Simulation summary

formula	symmetry	theory	K/G	longitudinal wave velocity [km/s]	transverse sound velocity [km/s]	Debye velocity [km/s]	characteristic Debye temperature Θ [K]	lower limit of lattice thermal conductivity [W/(m·K)]
rutile molybdenum(IV) oxide	P4_2/mnm	r2SCAN+U	2.46	7.85	4.03	4.52	595	1.7